First-principles data

| compound | space group | system | method | remark | formation energy E_f [eV] |
|---|---|---|---|---|---|
| ordered In0.25Ga0.125Al0.625N | Cm, no. 8 | neutral N vacancy defect (Vac_N) (site 7 of 8), supercell size: 32 atoms, reference: pure elements | PET-OMat-S+D3(BJ) (machine-learned potential) | - | 3.29 |
| Mg4IrRh3 | R-3m, no. 166 | neutral Ir on the Mg site (Ir_Mg) (next to 3 Ir and 5 Rh), supercell size: 32 atoms, reference: pure elements | DFT (r2SCAN) | - | 0.84 |
| NaLi2LaBi2 | C2/m, no. 12 | neutral Na vacancy defect (Vac_Na), supercell size: 24 atoms, reference: pure elements | DFT (r2SCAN) | - | 1.14 |
| Ba5Bi2O2 | P4/mmm, no. 123 | neutral Bi vacancy defect (Vac_Bi) (12-fold site), supercell size: 36 atoms, reference: pure elements | DFT-PBEsol | - | 3.17 |
| V3Rh5 | Amm2, no. 38 | neutral Rh vacancy defect (Va_Rh) (site 3 of 3), Rh-rich limit, 32-atom supercell | LAK | doubtful: it includes the strain energy of another functional's geometry | 2.27 |
| ordered BaMg0.5Zn1.5Ga2 | P-4m2, no. 115 | neutral Ba self-interstitial (Ba_i), supercell size: 30 atoms, reference: pure elements | DFT-PBEsol | - | 2.84 |
| CuI | - | neutral I vacancy defect (Vac_I) in a sheet, I-rich limit, 36-atom supercell | hybrid DFT (HSE06) | doubtful: it includes the strain energy of another functional's geometry | 3.27 |
| WTi3O8 | P2/m, no. 10 | neutral W on the Ti site (W_Ti) (site 1 of 2), supercell size: 24 atoms, reference: pure elements | DFT (r2SCAN) | doubtful: the cells may differ in a second way, such as a distortion that only some of them made, so their differences needn't come from the stated change | 3.54 |